Computed values

Within HSE06 on r2SCAN geometries, an O atom (bonded to 1 In and 2 Ga at 1.86 to 2.09 Å) in amorphous InGaZnO₄ quenched at 270 K/ps (defect-free, melt-quenched sample 3) (remark: such values missed their lab check; a learned potential made the glass) is found to have a ¹⁷O QCC (C_Q) of 5.84 MHz.